crystal, space group, system, theory, remark, strain normal to the (110) plane [%]
SnSiC2, P-4m2, +1.5% biaxial strain in the (110) plane, PBEsol, -, -1.264
KIn2CP, P4mm, ε_biax = -0.75% in the (110) plane, r²SCAN, -, 0.236
intermetallic MnFeCo6, P4/mmm, ε_biax = -0.8% in the (110) plane, PBEsol, doubtful, 0.418
ordered GaAs0.2Sb0.8, I-4m2, ε_biax = +2% in the (110) plane, PBE, -, -1.708
chalcopyrite ZnGeAs2, I-42d, -1% biaxial strain in the (110) plane, PBEsol, -, 0.643
CaTl2Si2, P4mm, +0.5% biaxial strain in the (110) plane, PBEsol, -, -0.301
Ruddlesden-Popper Sr3Fe2O6, I4/mmm, -2.4% biaxial strain in the (110) plane, PBE, -, 1.227
ordered BaZr0.5Ti0.5O3, P4/mmm, ε_biax = -2% in the (110) plane, PBE, -, 1.276
ZrTi3O8, P-4m2, -3.6% biaxial strain in the (110) plane, r²SCAN, -, 4.054
ordered Sn0.5Ge0.5, I-4m2, ε_biax = +0.5% in the (110) plane, PBE, -, -0.314
SrHfO3 (strontium hafnate), P4/mbm, ε_biax = -3% in the (110) plane, PBEsol, -, 1.675
WSnO4 (tungsten tin oxide), P4/mmm, ε_biax = +1.2% in the (110) plane, PBE, -, -0.391
intermetallic Ca3Hg2, P4/mbm, ε_biax = +0.75% in the (110) plane, PBE, -, -0.718
intermetallic NaGdGa6, P4/mmm, ε_biax = -1.5% in the (110) plane, PBE, -, 1.120
intermetallic Na4MgAu, I422, ε_biax = +3% in the (110) plane, PBEsol, -, -1.747
Cr3P, I-42m, -2% biaxial strain in the (110) plane, PBE, -, 1.551
K2NaScF6 (potassium sodium scandium fluoride), P4/mmm, ε_biax = -0.8% in the (110) plane, PBE, -, 0.460
LaRhGe3 (lanthanum rhodium germanide), I4mm, ε_biax = -1.2% in the (110) plane, r²SCAN, -, 1.061
LiMg14SbO16, P4/mmm, ε_biax = -1.5% in the (110) plane, PBEsol, -, 0.818
Cu2CdTiS4 (copper cadmium titanium sulfide), I-42m, ε_biax = -0.75% in the (110) plane, PBEsol, -, 0.845
Ag3Au5, I4/mmm, -1% biaxial strain in the (110) plane, PBEsol, -, 1.560
ScMn5Sn2C2, I4/mmm, +1.5% biaxial strain in the (110) plane, PBE, -, -1.726
Sr3ZrHf2O9, P4/mmm, -2.25% biaxial strain in the (110) plane, r²SCAN, -, 1.595
HfZr3O8, I-42m, -1.6% biaxial strain in the (110) plane, PBE, -, 1.269